Simulation summary

| Crystal | Case | Method | Remark | 0/-1 trap level above the valence band edge of 4H-SiC [eV] |
|---|---|---|---|---|
| Si vacancy with added 3 H near the interface of SiO2 on 4H-SiC(11-20) | 2.3 Å from interface 1, 4H-SiC side | TASK | one site in one model; the same calculation in HSE06 missed its lab check | 1.13 |